Calculated properties

Q: What does RPBE ΔSCF on r2SCAN+rVV10 geometries give for a P atom (bonded to 3 O and C) of intact adsorbed BuPO3H2 on clean (111) surface of copper (adsorbed at a surface density of 0.67 × 10¹⁴ per cm²) (remark: its lab check passed, but had no case like this)?
A: The P 2p3/2 binding energy (referenced to the Fermi level, calibrated to one measured line) is 133.70 eV.